Computed values

compound; case; functional; remark; result
the reaction CH3O* + NH3* → CH3OH* + NH2* on Hf/N-terminated HfN(100); -; optB88-vdW//rev-vdW-DF2; "the same calculation in rev-vdW-DF2 missed its lab check; a lower minimum lies just before the saddle"; activation energy relative to the separately adsorbed reactants 1.02 eV
H₂O* + F* → HF* + OH* on Ir(211) (12.8 F/nm² precoverage); 1.09 nm² of surface per periodic cell; RPBE//rev-vdW-DF2; "the layer rearranges into a higher form than its reference, and a lower one may exist; the top lies below the separated reactants or products"; activation energy relative to the separately adsorbed reactants 1.03 eV
the reaction Pt(acac)2* + H* → Pt(acac)* + Hacac* on Pt(111); Hacac: acetylacetone (enol), acac: acetylacetonate; r²SCAN+rVV10//rev-vdW-DF2; "the same calculation in rev-vdW-DF2 missed its lab check; the saddle is only one stage's, and another may be higher; DFT didn't follow the whole path"; activation energy relative to the separately adsorbed reactants 1.47 eV
surface reaction ZrCl₄* + AlI₃* → AlClI₃* + ZrCl₃* on an Al-terminated (110) slab of D0_23 ZrAl₃; -; rev-vdW-DF2; "this method missed its lab check; a lower path, on which other bonds change too, may exist; a much lower path may exist; further bonds break past the saddle"; activation energy relative to the separately adsorbed reactants 2.24 eV
reaction SiBr* + H* → HBr* + Si* on Si-terminated ZrSi2(021) (axes c < a < b); -; optB88-vdW//rev-vdW-DF2; "the same calculation in rev-vdW-DF2 missed its lab check; only an estimate, as no saddle converged"; activation energy relative to the separately adsorbed reactants 1.77 eV
reaction Rh(CH2CHCHCH2)(Cp)* + O* → Rh(CH2CHCCH2)(Cp)* + OH* on Rh(111) precovered with 10.2 O per nm²; 1.57 nm² of surface per periodic cell; RPBE//rev-vdW-DF2; "an adsorbate's ring lies on the surface, and has nearly left its metal; the barrier may be too high, as the path starts above the reactants' lowest state"; activation energy relative to the separately adsorbed reactants 0.53 eV
the reaction SiH4* + Cl* → SiH3* + HCl* on Si-terminated Mo3Si(110) precovered with 8.9 Cl per nm²; 1.35 nm² cell; optB88-vdW//rev-vdW-DF2; "the same calculation in rev-vdW-DF2 missed its lab check on clean surfaces' barriers; the layer rearranges into a higher form than its reference, and a lower one may exist"; "activation energy relative to the separately adsorbed reactants 2.24 eV; activation energy of the reverse reaction from the separately adsorbed products 1.73 eV"
reaction MoCp(CO)2(NO)* + O* → Mo(cyclo[CCHCHCHCH])(CO)2(NO)* + OH* on Mo(321) precovered with 10.8 O per nm²; 1.67 nm² of surface per periodic cell; optB88-vdW//rev-vdW-DF2; the same calculation in rev-vdW-DF2 missed its lab check on clean surfaces' barriers; activation energy relative to the separately adsorbed reactants 2.85 eV
reaction Ru(MeCp)2* + H* → Ru(MeCp)* + MeCpH* on Ru(0001) precovered with 10.1 H per nm²; 1.59 nm² cell, MeCpH: 1-methylcyclopentadiene; rev-vdW-DF2; "this method missed its lab check on clean surfaces' barriers; the search may have missed a lower arrangement of the layer; the path may rise further; only an estimate, as no saddle converged"; activation energy relative to the separately adsorbed reactants 1.17 eV
adsorbed SiH₄ reacting with adsorbed I to give adsorbed SiH₃ plus adsorbed HI on the Si-terminated (101̄2) surface of TaSi₂ precovered with 6.5 I per nm²; 1.53 nm² of surface per periodic cell; rev-vdW-DF2; "this method missed its lab check on clean surfaces' barriers; the surface itself rearranges; an adsorbed state may be short-lived; the barrier may be far too high, as the path may not begin at the reactant's lowest pose; the search may have missed a lower arrangement of the layer"; activation energy relative to the separately adsorbed reactants 1.43 eV
reaction Ni(iPr-amd)2* + H* → Ni(iPr-amd)* + HiPr-amd* on Ni/Si-terminated NiSi(111); HiPr-amd: N,N'-diisopropylacetamidine, iPr-amd: N,N'-diisopropylacetamidinate; r²SCAN+rVV10//rev-vdW-DF2; "the same calculation in rev-vdW-DF2 missed its lab check; the surface itself rearranges"; activation energy relative to the separately adsorbed reactants 1.28 eV
HfSi(210) surface step from HfI₄* + H* to HfI₃* + HI* (reaction on the Si-terminated slab, bulk cell b < c < a); -; r²SCAN+rVV10//rev-vdW-DF2; the same calculation in rev-vdW-DF2 missed its lab check; activation energy relative to the separately adsorbed reactants 2.11 eV
surface step TiF₄* + SiH₃* → TiF₃* + SiH₃F* at the (131) surface of C54-phase TiSi₂ with mixed Si/Ti termination (axes a < b < c); -; r²SCAN+rVV10//rev-vdW-DF2; the same calculation in rev-vdW-DF2 missed its lab check; activation energy relative to the separately adsorbed reactants 1.28 eV
the reaction WOF4* + Si(CH3)3* → WOF3* + SiF(CH3)3* on W(110); -; RPBE//rev-vdW-DF2; "the path may rise further; a lower minimum lies just before the saddle; only an estimate, as no saddle converged; further bonds break past the saddle"; activation energy relative to the separately adsorbed reactants 1.44 eV
reaction Cu(C2H5)* + H* → Cu* + C2H6* on Al/Cu-terminated θ-CuAl2(101); -; rev-vdW-DF2; this method missed its lab check; activation energy relative to the separately adsorbed reactants 1.04 eV
the reaction CH3N(C)CH2C(CH3)O* + O* → CH3N(C)CH2C(CH2)O* + OH* on Ni(111); -; optB88-vdW//rev-vdW-DF2; "the same calculation in rev-vdW-DF2 missed its lab check; the barrier may be too low, as DFT didn't follow the whole path"; activation energy relative to the separately adsorbed reactants 0.66 eV